Relaxed structures from a DFT study of these cases:
- interstitial Br in CoSi (P213)
- a neutral Co vacancy in CoSi (P213)
- Br trapped at a vacancy of Co in CoSi (P213)
- a neutral Si vacancy in CoSi (P213)
- Br trapped at a vacancy of Si in CoSi (P213)
- Br migration by the interstitial mechanism in CoSi (P213); on the way Br takes a site of Co and pushes that atom out

They can include metastable forms, forms that only their symmetry keeps from distorting, and reference structures, such as a clean host or a free molecule. Many lattices were held, and may come from another functional. Learned potentials proposed many of the starting structures, and made any amorphous part.

A supercell (1 Br, 64 Co and 64 Si atoms), relaxed in r2SCAN:
129
Lattice="8.7669 0 8.7669 0 8.7669 8.7669 0 -8.7669 8.7669" pbc="T T T"
Co 1.556 -0.625 2.847
Si 0.707 1.538 2.9
Co 0.639 -3.739 5.025
Co 0.639 0.607 5.048
Si 1.508 -1.518 5.067
Si 1.671 2.493 5.444
Co 3.762 -1.578 5.92
Si 2.976 0.548 5.91
Co 1.549 -5.022 7.208
Si 0.688 -2.873 7.233
Co 1.537 -0.648 7.211
Co 5.937 -0.646 7.216
Si 0.614 1.481 7.349
Si 5.102 1.478 7.285
Co 1.564 3.694 7.367
Si 0.483 5.976 7.648
Co 2.839 -2.833 8.096
Si 3.713 -0.701 8.081
Co 2.838 1.505 8.129
Si 3.73 3.602 8.212
Co 0.632 -3.738 9.344
Co 0.633 -8.109 9.42
Si 1.489 -5.907 9.386
Co 5.036 -3.747 9.396
Si 1.505 -1.495 9.387
Co 0.632 0.634 9.428
Co 5.035 0.642 9.417
Si 5.886 -1.49 9.461
Si 1.503 2.84 9.501
Si 5.893 2.876 9.464
Co 0.634 4.985 9.54
Si 1.535 7.287 9.499
Si 2.923 -3.676 10.202
Co 3.772 -5.966 10.28
Co 3.753 -1.538 10.296
Co 8.128 -1.546 10.318
Si 2.887 0.678 10.264
Si 7.271 0.701 10.29
Co 3.731 2.802 10.35
Si 2.887 5.058 10.323
Co 1.659 -5 11.393
Si 0.647 -2.793 11.399
Co 1.535 -0.623 11.518
Co 5.954 -5.045 11.592
Si 5.089 -2.878 11.608
Co 5.945 -0.637 11.59
Si 0.672 1.529 11.627
Si 5.061 1.495 11.648
Co 1.555 3.731 11.628
Co 5.845 3.745 11.577
Si 5.045 5.906 11.646
Si 0.688 5.904 11.67
Si 3.778 -5.104 12.413
Co 2.826 -2.828 12.425
Si 3.741 -0.679 12.421
Co 2.852 -7.209 12.519
Co 7.235 -2.815 12.497
Si 8.089 -0.679 12.454
Co 2.816 1.532 12.512
Co 7.201 1.542 12.511
Si 3.675 3.687 12.485
Si 7.832 3.719 12.481
Co 2.833 5.939 12.52
Si 3.707 8.079 12.457
Br 1.118 -4.229 13.423
Co 5.133 -3.752 13.717
Si 1.592 -1.121 13.658
Co 5.054 -8.143 13.775
Si 5.944 -5.915 13.827
Si 5.919 -1.488 13.819
Co 5.03 0.647 13.785
Co 0.591 0.754 13.789
Si 1.505 2.894 13.839
Si 5.844 2.859 13.847
Co 5.005 5.025 13.779
Si 5.913 7.252 13.83
Si 7.209 5.085 14.642
Co 3.828 -6.031 14.724
Co 8.111 -5.917 14.713
Si 7.28 -3.694 14.655
Co 3.801 -1.502 14.667
Co 8.129 -1.542 14.697
Si 2.898 0.717 14.691
Si 7.251 0.678 14.653
Co 3.727 2.837 14.702
Co 8.071 2.831 14.715
Si 2.87 5.062 14.652
Co 1.707 -2.786 14.815
Si 3.42 -3.895 14.961
Co 5.912 -5.008 15.984
Co 1.512 -0.608 16.029
Co 5.929 -0.624 15.984
Si 0.672 1.527 16.036
Si 5.064 1.513 16.029
Co 5.914 3.738 15.991
Si 5.053 5.877 16.011
Si 5.156 -2.783 16.099
Si 8.066 -5.062 16.843
Si 3.687 -0.682 16.847
Si 8.069 -0.677 16.834
Si 3.697 3.693 16.84
Co 7.216 -7.195 16.911
Co 7.234 -2.829 16.887
Co 2.834 1.538 16.883
Co 7.196 1.544 16.894
Si 8.072 3.704 16.852
Co 7.133 5.935 16.935
Si 8.043 8.13 16.862
Co 2.904 -2.868 16.976
Co 5.032 -3.736 18.205
Si 5.882 -1.493 18.224
Co 5.02 0.639 18.168
Si 5.895 2.877 18.209
Si 7.253 -3.698 19.025
Co 8.067 -1.487 19.019
Si 2.876 0.693 19.041
Si 7.241 0.7 19.04
Co 8.129 -5.911 19.127
Co 3.739 -1.541 19.084
Co 8.108 2.834 19.09
Si 7.242 5.069 19.069
Co 5.931 -0.646 20.368
Si 5.084 1.496 20.399
Co 7.213 -2.831 21.223
Si 8.081 -0.698 21.236
Si 8.088 3.701 21.236
Co 7.226 1.544 21.261
Si 7.251 0.688 23.426
Co 8.117 -1.55 23.467

A supercell (1 Br, 64 Co and 64 Si atoms), relaxed in r2SCAN:
129
Lattice="8.7669 0 8.7669 0 8.7669 8.7669 0 -8.7669 8.7669" pbc="T T T"
Co 1.553 -0.631 2.867
Si 0.685 1.508 2.877
Co 0.646 -3.729 5.035
Co 0.642 0.639 5.024
Si 1.501 -1.505 5.076
Si 1.506 2.841 5.068
Si 2.861 0.676 5.889
Co 3.691 -1.546 5.95
Co 1.55 -5.012 7.227
Co 1.542 -0.634 7.218
Co 5.962 -0.638 7.165
Co 1.521 3.781 7.221
Si 0.685 -2.872 7.256
Si 0.693 1.517 7.269
Si 5.059 1.5 7.268
Si 0.527 5.984 7.761
Co 2.841 -2.836 8.115
Si 3.693 -0.683 8.075
Co 2.83 1.558 8.117
Si 3.684 3.689 8.093
Co 0.632 -8.089 9.446
Si 1.501 -5.884 9.447
Co 0.643 -3.747 9.384
Co 5.026 -3.746 9.413
Si 1.508 -1.514 9.392
Si 5.887 -1.505 9.441
Co 5.029 0.629 9.387
Co 0.632 0.651 9.399
Si 5.868 2.875 9.432
Si 1.512 2.865 9.456
Si 1.557 7.314 9.539
Co 0.645 4.956 9.586
Si 2.892 0.694 10.235
Co 3.755 -5.937 10.317
Si 2.887 -3.7 10.265
Co 3.751 -1.559 10.279
Co 8.134 -1.567 10.338
Si 7.261 0.677 10.262
Co 3.739 2.819 10.321
Si 2.893 5.059 10.309
Co 1.56 -0.608 11.482
Co 1.591 -5.057 11.557
Co 5.936 -5.044 11.619
Si 0.727 -2.922 11.554
Si 5.079 -2.889 11.627
Co 5.975 -0.651 11.571
Si 5.072 1.498 11.63
Si 0.727 1.581 11.608
Co 1.585 3.735 11.638
Co 5.887 3.718 11.567
Si 5.031 5.86 11.616
Si 0.698 5.901 11.69
Si 3.864 -0.676 12.339
Si 3.709 -5.074 12.445
Si 7.985 3.6 12.354
Co 2.845 -7.223 12.512
Co 2.849 -2.82 12.49
Co 7.228 -2.822 12.509
Si 8.099 -0.687 12.47
Co 2.846 1.51 12.527
Co 7.202 1.511 12.494
Si 3.705 3.685 12.478
Co 2.848 5.934 12.531
Si 3.683 8.099 12.466
Co 0.448 -3.994 13.563
Si 1.933 -0.887 13.591
Co 5.018 -8.114 13.802
Si 5.908 -5.893 13.833
Co 5.099 -3.74 13.761
Si 5.938 -1.493 13.831
Co 5.056 0.653 13.804
Co 0.607 0.817 13.787
Si 5.873 2.833 13.831
Si 1.531 2.924 13.846
Co 5.037 5.005 13.806
Si 5.699 7.25 13.776
Si 3.113 -3.885 14.634
Co 3.762 -5.987 14.692
Co 8.117 -5.872 14.713
Si 7.268 -3.682 14.666
Co 3.845 -1.456 14.68
Co 8.133 -1.545 14.706
Si 7.266 0.665 14.66
Co 8.112 2.766 14.723
Co 3.757 2.877 14.71
Si 7.176 4.826 14.695
Si 2.874 5.07 14.669
Co 1.654 -2.487 14.848
Si 2.951 0.814 14.793
Co 5.923 -5.02 15.978
Si 5.08 -2.862 16.032
Co 5.937 -0.633 15.992
Si 5.073 5.896 16.008
Co 1.522 -0.507 16.13
Si 5.08 1.51 16.059
Si 0.652 1.552 16.055
Co 5.879 3.691 16.054
Si 8.068 -5.052 16.848
Si 8.083 -0.682 16.84
Co 7.192 -7.198 16.902
Co 7.21 -2.829 16.887
Si 3.72 -0.684 16.872
Co 7.218 1.544 16.896
Co 2.848 1.57 16.94
Si 3.684 3.711 16.871
Si 8.086 3.683 16.869
Co 7.142 5.892 16.945
Si 8.05 8.105 16.898
Co 2.869 -2.835 16.953
Co 5.016 -3.751 18.169
Si 5.889 -1.511 18.221
Co 5.027 0.64 18.197
Si 5.89 2.872 18.241
Co 8.106 -5.953 19.04
Si 7.246 -3.717 19.007
Co 8.134 -1.572 19.041
Si 7.227 0.712 18.994
Co 3.75 -1.544 19.098
Si 2.881 0.698 19.063
Co 8.114 2.84 19.097
Si 7.234 5.058 19.092
Co 5.931 -0.641 20.369
Si 5.069 1.506 20.421
Si 8.136 -0.502 20.968
Co 7.109 -2.842 21.212
Si 8.094 3.715 21.241
Co 7.236 1.563 21.259
Br 8.394 -1.928 22.929
Si 7.235 0.792 23.448

A supercell (1 Br, 63 Co and 64 Si atoms), relaxed in r2SCAN:
128
Lattice="8.7669 0 8.7669 0 8.7669 8.7669 0 -8.7669 8.7669" pbc="T T T"
Si 0.721 1.656 2.842
Br 1.255 -0.942 3.144
Co 0.646 0.623 5.007
Co 0.637 -3.783 5.069
Si 1.517 2.877 5.073
Si 1.531 -1.703 5.41
Co 3.754 -1.543 5.921
Si 2.877 0.679 5.875
Co 1.551 -5.033 7.222
Co 5.931 -0.643 7.214
Co 1.548 3.745 7.22
Si 0.684 5.891 7.241
Si 0.633 -2.917 7.334
Co 1.548 -0.607 7.284
Si 0.689 1.525 7.264
Si 5.067 1.507 7.266
Co 2.827 -2.829 8.113
Si 3.707 -0.68 8.087
Co 2.836 1.554 8.124
Si 3.698 3.694 8.083
Si 1.539 7.297 9.305
Co 0.658 -8.104 9.411
Si 1.522 -5.868 9.445
Co 0.637 -3.742 9.429
Co 5.02 -3.734 9.394
Si 5.886 -1.502 9.434
Co 5.026 0.645 9.406
Co 0.637 0.654 9.416
Si 1.51 2.873 9.444
Co 0.648 5.039 9.397
Si 1.507 -1.504 9.465
Si 5.885 2.876 9.453
Co 3.75 -5.922 10.315
Si 2.88 -3.689 10.261
Co 3.734 -1.554 10.306
Co 8.138 -1.547 10.332
Si 2.879 0.688 10.271
Si 7.277 0.683 10.281
Co 3.744 2.835 10.315
Si 2.869 5.085 10.275
Co 1.569 -4.986 11.603
Co 5.925 -5.03 11.6
Si 0.684 -2.864 11.648
Si 5.042 -2.89 11.637
Co 1.553 -0.638 11.598
Co 5.866 -0.644 11.567
Si 0.686 1.495 11.642
Si 5.064 1.516 11.64
Co 1.583 3.676 11.603
Co 5.937 3.739 11.603
Si 0.49 5.554 11.62
Si 5.069 5.886 11.633
Si 3.85 8.115 12.43
Co 2.855 -7.218 12.492
Si 3.704 -5.061 12.464
Co 7.175 -2.876 12.514
Co 2.829 -2.831 12.511
Si 3.685 -0.684 12.464
Co 2.844 1.544 12.512
Co 7.23 1.561 12.501
Si 3.716 3.695 12.46
Si 8.082 3.719 12.467
Co 2.816 5.953 12.505
Si 7.744 -0.663 12.656
Co 5.056 -8.112 13.812
Si 5.881 -5.9 13.843
Co 5.017 -3.755 13.8
Co 0.645 -3.741 13.79
Si 1.502 -1.507 13.823
Co 0.639 0.638 13.79
Co 5.037 0.636 13.788
Si 1.513 2.851 13.849
Si 5.902 2.877 13.834
Co 5.04 5.024 13.786
Si 5.911 7.26 13.836
Si 5.817 -1.557 13.874
Si 2.889 0.689 14.648
Co 3.74 -5.937 14.698
Co 8.118 -5.941 14.714
Si 2.873 -3.708 14.651
Si 7.241 -3.717 14.676
Co 3.722 -1.554 14.7
Co 8.082 -1.555 14.741
Si 7.253 0.725 14.703
Co 3.757 2.829 14.692
Co 8.131 2.849 14.702
Si 2.918 5.021 14.665
Si 7.262 5.071 14.655
Co 1.548 -0.623 15.945
Co 5.925 -5.033 15.992
Si 5.058 -2.884 16.036
Co 5.928 -0.64 15.991
Si 0.686 1.512 16.02
Si 5.07 1.511 16.029
Co 5.935 3.744 15.982
Si 5.069 5.891 16.015
Si 3.705 -0.67 16.827
Si 3.703 3.696 16.848
Si 8.083 3.711 16.848
Si 8.077 8.092 16.849
Co 7.22 -7.218 16.897
Si 8.074 -5.077 16.859
Co 2.846 -2.852 16.862
Co 7.203 -2.841 16.9
Si 8.068 -0.678 16.875
Co 2.835 1.559 16.881
Co 7.224 1.565 16.896
Co 7.214 5.939 16.876
Co 5.02 -3.739 18.177
Si 5.897 -1.505 18.213
Co 5.037 0.644 18.167
Si 5.887 2.878 18.214
Si 7.25 -3.692 19.045
Si 2.876 0.684 19.041
Si 7.269 0.698 19.037
Si 7.212 5.061 18.999
Co 8.106 -5.903 19.071
Co 8.127 -1.552 19.088
Co 3.741 -1.533 19.063
Co 8.128 2.846 19.089
Co 5.974 -0.644 20.349
Si 5.091 1.514 20.395
Si 8.094 -0.689 21.233
Co 7.217 -2.831 21.272
Co 7.216 1.531 21.281
Si 8.043 3.626 21.283
Si 7.267 0.682 23.434
Co 8.127 -1.547 23.467

A supercell (1 Br, 63 Co and 64 Si atoms), relaxed in r2SCAN:
128
Lattice="8.7669 0 8.7669 0 8.7669 8.7669 0 -8.7669 8.7669" pbc="T T T"
Si 0.719 1.658 2.836
Br 1.352 -0.912 3.248
Co 0.645 0.628 4.984
Co 0.642 -3.781 5.072
Si 1.524 2.884 5.072
Si 1.547 -1.729 5.443
Co 3.766 -1.539 5.925
Si 2.885 0.691 5.886
Co 1.554 -5.032 7.225
Co 5.933 -0.638 7.214
Co 1.551 3.751 7.221
Si 0.688 5.898 7.247
Si 0.627 -2.92 7.344
Co 1.553 -0.597 7.283
Si 0.693 1.531 7.266
Si 5.073 1.513 7.27
Co 2.828 -2.826 8.112
Si 3.712 -0.676 8.091
Co 2.84 1.562 8.127
Si 3.701 3.703 8.085
Si 1.537 7.304 9.337
Co 0.663 -8.109 9.425
Si 1.525 -5.867 9.447
Co 0.641 -3.74 9.434
Co 5.019 -3.734 9.393
Si 5.884 -1.502 9.432
Co 5.028 0.649 9.409
Co 0.642 0.658 9.416
Si 1.512 2.881 9.447
Co 0.65 5.05 9.404
Si 1.513 -1.5 9.466
Si 5.888 2.879 9.454
Co 3.756 -5.92 10.317
Si 2.883 -3.686 10.263
Co 3.735 -1.55 10.306
Co 8.107 -1.552 10.324
Si 2.882 0.693 10.273
Si 7.284 0.68 10.287
Co 3.746 2.841 10.316
Si 2.872 5.091 10.275
Co 1.572 -4.984 11.604
Co 5.931 -5.023 11.601
Si 5.044 -2.886 11.638
Co 1.556 -0.633 11.6
Co 5.861 -0.641 11.568
Si 0.69 1.501 11.645
Si 5.065 1.52 11.639
Co 1.579 3.688 11.604
Co 5.94 3.742 11.603
Si 0.499 5.59 11.623
Si 5.081 5.887 11.631
Si 0.689 -2.861 11.651
Si 3.885 8.11 12.434
Co 2.865 -7.208 12.495
Si 3.709 -5.054 12.466
Co 7.183 -2.867 12.516
Co 2.832 -2.827 12.513
Si 3.686 -0.68 12.466
Co 2.846 1.548 12.514
Co 7.227 1.565 12.5
Si 3.717 3.698 12.46
Si 8.086 3.72 12.467
Co 2.835 5.947 12.502
Si 7.764 -0.667 12.62
Co 5.061 -8.104 13.815
Si 5.889 -5.892 13.845
Co 0.649 -3.738 13.793
Co 5.023 -3.747 13.801
Si 1.507 -1.503 13.829
Co 0.645 0.642 13.795
Co 5.037 0.641 13.789
Si 5.905 2.88 13.835
Co 5.046 5.026 13.785
Si 5.923 7.262 13.841
Si 5.829 -1.545 13.872
Si 1.516 2.854 13.85
Co 3.748 -5.929 14.701
Co 8.123 -5.937 14.716
Si 2.877 -3.701 14.655
Si 7.245 -3.711 14.677
Co 3.728 -1.549 14.702
Co 8.09 -1.548 14.741
Si 2.89 0.691 14.652
Si 7.256 0.721 14.693
Co 3.76 2.83 14.694
Co 8.138 2.846 14.699
Si 2.929 5.017 14.669
Si 7.269 5.072 14.655
Co 5.929 -5.027 15.994
Si 5.062 -2.877 16.037
Co 1.551 -0.621 15.955
Co 5.933 -0.635 15.991
Si 0.688 1.512 16.028
Si 5.074 1.514 16.03
Co 5.939 3.746 15.981
Si 5.072 5.892 16.016
Si 3.708 -0.667 16.832
Si 3.706 3.696 16.85
Si 8.088 3.714 16.848
Co 7.225 -7.217 16.902
Si 8.077 -5.076 16.862
Co 2.847 -2.84 16.869
Co 7.207 -2.838 16.902
Si 8.072 -0.672 16.873
Co 2.837 1.559 16.886
Co 7.229 1.569 16.893
Co 7.214 5.935 16.872
Si 8.078 8.089 16.857
Co 5.025 -3.734 18.177
Si 5.907 -1.499 18.213
Co 5.045 0.648 18.167
Si 5.893 2.882 18.214
Si 7.255 -3.688 19.046
Si 2.883 0.685 19.041
Si 7.276 0.704 19.036
Si 7.213 5.065 19
Co 8.107 -5.898 19.071
Co 3.754 -1.53 19.065
Co 8.135 -1.548 19.088
Co 8.131 2.85 19.087
Co 5.99 -0.639 20.349
Si 5.099 1.519 20.396
Si 8.103 -0.684 21.236
Co 7.224 -2.828 21.274
Co 7.223 1.539 21.283
Si 8.053 3.637 21.278
Si 7.273 0.686 23.438
Co 8.132 -1.542 23.47

A supercell (1 Br, 63 Co and 64 Si atoms), relaxed in r2SCAN:
128
Lattice="8.7669 0 8.7669 0 8.7669 8.7669 0 -8.7669 8.7669" pbc="T T T"
Si 1.46 -0.732 2.924
Si 0.618 1.626 2.908
Co 0.648 0.534 4.933
Co 0.639 -3.768 5.067
Si 1.517 2.866 5.064
Si 1.491 -1.602 5.251
Co 3.747 -1.552 5.95
Si 2.887 0.667 5.909
Co 1.536 -5.014 7.213
Co 5.942 -0.641 7.229
Co 1.552 3.729 7.208
Si 0.683 5.869 7.239
Si 0.656 -2.879 7.293
Co 1.544 -0.626 7.252
Si 0.691 1.506 7.259
Si 5.075 1.508 7.27
Co 2.829 -2.82 8.12
Si 3.706 -0.682 8.095
Co 2.839 1.546 8.123
Si 3.701 3.688 8.075
Si 1.475 7.192 9.332
Si 1.462 -5.789 9.409
Co 0.62 -3.702 9.417
Co 5.04 -3.729 9.4
Co 0.644 0.645 9.411
Co 5.027 0.647 9.412
Si 1.51 2.863 9.444
Si 5.88 2.883 9.45
Co 0.639 5.008 9.404
Co 0.609 -8.148 9.482
Si 1.504 -1.499 9.463
Si 5.891 -1.501 9.452
Co 3.798 -5.847 10.302
Si 2.871 -3.675 10.266
Co 3.74 -1.548 10.313
Si 2.876 0.685 10.274
Si 7.241 0.695 10.292
Co 3.738 2.835 10.312
Si 2.859 5.049 10.264
Co 8.217 -1.544 10.424
Co 1.555 -5.019 11.6
Co 5.945 -5.021 11.614
Si 0.678 -2.869 11.646
Si 5.05 -2.888 11.64
Co 1.549 -0.643 11.601
Co 5.899 -0.648 11.584
Si 0.693 1.495 11.646
Si 5.055 1.514 11.64
Co 1.566 3.707 11.606
Co 5.921 3.75 11.599
Si 5.058 5.894 11.634
Si 0.59 5.707 11.66
Co 2.811 -7.291 12.542
Si 3.694 -5.079 12.479
Co 7.191 -2.876 12.511
Co 2.826 -2.843 12.501
Si 3.687 -0.687 12.457
Co 2.837 1.548 12.506
Co 7.2 1.555 12.511
Si 3.698 3.7 12.459
Si 8.061 3.72 12.467
Co 2.726 6.025 12.503
Si 3.819 8.05 12.532
Si 7.899 -0.701 12.56
Co 5.057 -8.11 13.82
Co 0.639 -3.75 13.786
Co 5.021 -3.757 13.791
Si 1.504 -1.514 13.828
Si 5.857 -1.536 13.838
Co 0.649 0.634 13.802
Co 5.03 0.638 13.778
Si 1.51 2.858 13.847
Si 5.892 2.891 13.824
Co 5.006 5.037 13.774
Si 5.901 -5.893 13.853
Si 5.912 7.258 13.856
Si 2.873 -3.718 14.642
Si 2.884 0.679 14.633
Co 3.737 -5.949 14.693
Co 8.126 -5.938 14.716
Si 7.247 -3.712 14.671
Co 3.733 -1.572 14.66
Co 8.083 -1.553 14.726
Si 7.257 0.691 14.665
Co 3.75 2.848 14.687
Co 8.143 2.814 14.688
Si 2.883 5.06 14.661
Si 7.263 5.071 14.654
Co 5.925 -5.034 15.992
Si 5.067 -2.895 16.016
Co 5.938 -0.656 15.973
Co 1.551 -0.637 15.977
Si 0.671 1.502 16.037
Si 5.106 1.52 15.978
Co 5.95 3.758 15.968
Si 5.082 5.901 16.026
Si 3.742 -0.73 16.747
Co 2.849 1.605 16.805
Si 3.712 3.747 16.812
Si 8.094 3.699 16.835
Co 7.224 -7.222 16.907
Si 8.064 -5.058 16.851
Co 2.849 -2.862 16.86
Co 7.202 -2.833 16.896
Si 8.071 -0.682 16.867
Co 7.23 1.558 16.877
Co 7.229 5.95 16.911
Si 8.086 8.091 16.858
Co 5.112 0.657 18.12
Co 5.01 -3.735 18.18
Si 5.88 -1.521 18.223
Si 5.94 2.913 18.205
Br 3.005 0.813 18.912
Si 7.241 -3.683 19.044
Si 7.284 0.692 19.046
Si 7.252 5.065 19.034
Co 8.097 -5.902 19.068
Co 3.668 -1.585 19.106
Co 8.116 -1.543 19.092
Co 8.139 2.838 19.088
Co 5.94 -0.641 20.362
Si 5.169 1.551 20.455
Si 8.09 -0.688 21.239
Co 7.208 -2.827 21.278
Co 7.257 1.541 21.297
Si 8.08 3.665 21.262
Si 7.276 0.681 23.443
Co 8.132 -1.553 23.475

A supercell (1 Br, 64 Co and 63 Si atoms), relaxed in r2SCAN:
128
Lattice="8.7669 0 8.7669 0 8.7669 8.7669 0 -8.7669 8.7669" pbc="T T T"
Co 1.582 -0.698 2.847
Br 0.739 1.447 2.934
Co 0.637 -3.748 5.026
Si 1.512 -1.538 5.096
Co 0.654 0.608 5.082
Si 1.552 2.926 5.152
Co 3.748 -1.558 5.941
Si 2.903 0.679 5.921
Co 1.551 -5.014 7.2
Co 1.554 -0.645 7.222
Co 5.933 -0.64 7.216
Co 1.554 3.762 7.25
Si 0.684 -2.874 7.26
Si 0.686 1.515 7.28
Si 5.066 1.506 7.258
Si 0.683 5.899 7.267
Co 2.83 -2.833 8.126
Si 3.696 -0.693 8.087
Co 2.833 1.554 8.132
Si 3.7 3.703 8.091
Co 0.642 -8.13 9.361
Si 1.506 -5.839 9.391
Co 0.636 -3.721 9.397
Co 5.019 -3.748 9.406
Co 0.641 0.64 9.41
Co 5.007 0.64 9.397
Si 5.876 2.889 9.44
Co 0.635 5.029 9.414
Si 1.501 7.255 9.446
Si 1.506 -1.504 9.455
Si 5.882 -1.511 9.454
Si 1.504 2.878 9.46
Si 7.197 0.684 10.222
Co 3.739 -5.947 10.314
Si 2.875 -3.697 10.27
Co 3.74 -1.555 10.319
Co 8.121 -1.549 10.331
Si 2.87 0.684 10.276
Co 3.738 2.832 10.315
Si 2.873 5.066 10.274
Co 1.553 -4.975 11.603
Co 5.928 -5.03 11.595
Si 0.679 -2.863 11.643
Si 5.058 -2.884 11.643
Co 1.549 -0.64 11.601
Co 5.927 -0.642 11.603
Si 0.684 1.506 11.644
Si 5.054 1.508 11.639
Co 1.55 3.74 11.601
Co 5.912 3.754 11.597
Si 0.675 5.87 11.646
Si 5.065 5.891 11.644
Co 2.887 -7.231 12.541
Si 3.702 -5.063 12.461
Co 7.194 -2.867 12.514
Co 2.827 -2.831 12.516
Si 8.031 -0.771 12.512
Si 3.692 -0.686 12.463
Co 7.168 1.547 12.512
Co 2.831 1.55 12.509
Si 3.695 3.696 12.465
Si 8.03 3.76 12.466
Co 2.835 5.928 12.514
Si 3.728 8.054 12.472
Co 5.029 -8.13 13.795
Si 5.891 -5.891 13.833
Co 0.643 -3.736 13.792
Co 5.017 -3.748 13.793
Si 1.503 -1.501 13.837
Si 5.877 -1.518 13.839
Co 0.64 0.642 13.791
Co 5.022 0.634 13.787
Si 1.506 2.875 13.831
Si 5.888 2.88 13.835
Co 5.023 5.024 13.79
Si 5.894 7.261 13.843
Co 3.752 -5.925 14.713
Co 8.126 -5.932 14.698
Si 2.879 -3.687 14.668
Si 7.254 -3.708 14.659
Co 8.115 -1.564 14.712
Co 3.739 -1.548 14.699
Si 2.877 0.687 14.652
Si 7.253 0.689 14.662
Co 3.745 2.831 14.699
Co 8.138 2.836 14.699
Si 2.883 5.063 14.656
Si 7.261 5.075 14.661
Co 5.924 -5.021 15.976
Si 5.065 -2.875 16.026
Co 1.556 -0.637 15.982
Co 5.938 -0.643 15.977
Si 0.683 1.511 16.015
Si 5.074 1.507 16.019
Co 5.938 3.744 15.979
Si 5.07 5.887 16.03
Si 8.068 -5.056 16.836
Si 3.708 -0.689 16.837
Si 3.701 3.696 16.842
Si 8.076 8.082 16.848
Co 7.204 -7.213 16.872
Co 2.833 -2.827 16.898
Co 7.211 -2.825 16.884
Si 8.081 -0.682 16.852
Co 2.831 1.547 16.887
Co 7.22 1.556 16.888
Si 8.08 3.702 16.852
Co 7.213 5.938 16.898
Co 5.016 -3.734 18.171
Si 5.898 -1.509 18.215
Co 5.056 0.636 18.155
Si 5.892 2.877 18.215
Co 8.064 -5.873 19.024
Si 7.247 -3.685 19.028
Si 2.96 0.638 18.992
Si 7.267 0.686 19.04
Si 7.255 5.065 19.04
Co 3.754 -1.562 19.076
Co 8.122 -1.548 19.086
Co 8.127 2.83 19.086
Co 5.939 -0.642 20.364
Si 5.086 1.504 20.403
Si 8.083 -0.68 21.233
Si 8.08 3.69 21.231
Co 7.204 -2.816 21.278
Co 7.216 1.55 21.277
Si 7.262 0.685 23.422
Co 8.127 -1.549 23.472
